Task: estimate the LDA result for a (001) surface slab of AgPt5Mg6 (film thickness ca. 14 Å, Miller indices {101} referred to the underlying tetragonal lattice).
Answer: work function 4.46 eV

Task: estimate the r2SCAN result for the (11-20) surface plane of Pt2SrSi in P6222 (d_slab = 7.2 Å).
Answer: work function 3.72 eV

Q: What does r2SCAN give for the (001) surface of La2Au4Ag3 in Fmmm (14.5 Å film)?
A: The work function is 3.75 eV.

Q: What does LDA give for the (010) surface plane of ordered CdS0.25Se0.75 in C2/m (d_slab = 9.8 Å)?
A: The work function is 5.21 eV.

Q: What does vdW-DF3-opt2 give for the (001) surface plane of Au2Y in I4/mmm (d_slab = 17.9 Å)?
A: The work function is 4.92 eV.

Task: estimate the HISS result for a (100) surface slab of AlZn2Cu5 (film thickness ca. 7 Å, Miller indices {110} in the underlying tetragonal lattice, In substitution at the outermost Al positions).
Answer: work function 4.37 eV

Q: What does r2SCAN give for the (001) surface plane of Cu5Au2Pd4 in C2/m (d_slab = 11.6 Å)?
A: The work function is 4.68 eV.

Q: What does r2SCAN give for the (001) surface plane of FeSr2O3 in Immm (d_slab = 12.4 Å)?
A: The work function is 1.36 eV.

Q: What does MS-B86bl give for the (001) surface plane of CrHf2N3 in I4/mmm (d_slab = 19.7 Å)?
A: The work function is 1.86 eV.

Task: estimate the r2SCAN result for the (100) surface plane of CoYSi in P4/nmm (d_slab = 3.9 Å).
Answer: work function 3.33 eV

Q: What does r2SCAN give for the (10-10) surface plane of NbHf2C3 in P-3m1 (d_slab = 11.1 Å)?
A: The work function is 3.78 eV.

Task: estimate the PBEsol result for a (100) film of CaZn2AlSi (about 12 Å thick ({100} on the underlying tetragonal axes)).
Answer: work function 3.97 eV

Q: What does PBEsol give for the (100) surface plane of Ga4NAs2Sb in I-42m (d_slab = 8.3 Å) (remark: doubtful: the cells may differ in a second way, such as a distortion that only some of them made, so their differences needn't come from the stated change)?
A: The work function is 4.50 eV.

Q: What does r2SCAN give for a (110) surface slab of Ti3Te4 (approximately 7 Å thick, with S on the outermost Te sites) (remark: doubtful)?
A: The work function is 4.53 eV.

Q: What does HSE06 give for a (100) film of CaAgCuSi2 (about 8 Å thick, with Cd for the outermost Ag)?
A: The work function is 4.01 eV.

Q: What does PBEsol give for the (100) surface plane of Nb2Ti4CN5 in C2/m (d_slab = 13.6 Å)?
A: The work function is 3.38 eV.